First-principles data

| formula | method | VBO (SiB<sub>3</sub> − HfS<sub>2</sub>) [eV] | CBO (SiB<sub>3</sub> − HfS<sub>2</sub>) [eV] |
|---|---|---|---|
| SiB<sub>3</sub>(110) [Imma]/HfS<sub>2</sub>(0001) [P-3m1] interface | r²SCAN+rVV10 with HSE06 band edges | 0.988 | 1.33 |